First-principles data

## Lu3Zr2N4 (P-3m1, #164)
LDA results
density of states within about 0.2 eV of the Fermi level: 0.392 states/eV per atom